IrAsTe4 (space group P2/m) by r²SCAN+rVV10 => ρλ product along the least favorable axis 22.7 ×10⁻¹⁶ Ω m²
CaFeO6Te (space group P-31c) by r²SCAN+U => site-resolved magnetic moment (Fe) 3.40 μ_B
MoPt9Zn2 (space group P4/mmm) by DFT-r2SCAN => Mo 4d PDOS at E_F (states/eV/Mo atom) 1.08, Pt 5d PDOS at E_F (states/eV/Pt atom) 0.73, Zn 3d PDOS at E_F (states/eV/Zn atom) 0.008
InIrTi4 (space group C2/m) by DFT-r2SCAN => DOS(E_F) (with SOC) 0.60 per eV per atom